DFT results

| compound | case | functional | remark | decadic logarithm of the molecular desorption rate constant in s⁻¹ at 250 °C | decadic logarithm of the molecular desorption rate constant in s⁻¹ at 400 °C | decadic logarithm of the molecular desorption rate constant in s⁻¹ at 550 °C |
|---|---|---|---|---|---|---|
| amorphous SiO2 with 4.1 OH/nm² | MoO2Cl2 adsorbed on a full inhibitor layer of butyl(dimethylamino)dimethylsilane (bound by SiMe2(nBu)(NMe2) + H* → SiC6H15* + C2H7N; 2.1 per nm²), simulation cell cross-section 1.45 nm² | transition-state theory on optB88-vdW//r²SCAN+rVV10 | not checked against measurements; one patch of a glass that a learned potential made; the slab has a lower form; with estimated vibrations | 11.3 | 12.5 | 13.2 |